r2SCAN+rVV10 gives an Y_W^{×} center in monoclinic NaYCoWO6 (P21, no. 4) (40-atom supercell, elemental reference states) (remark: doubtful: it includes the strain energy of another functional's geometry) a formation energy E_f of -0.20 eV.
r2SCAN+rVV10 gives a v_Te^{×} center (site 2 of 7) in monoclinic Ge2Sb4STe7 (Cm, no. 8) (42-atom supercell, elemental reference states) (remark: doubtful: it includes the strain energy of another functional's geometry) a formation energy E_f of 1.54 eV.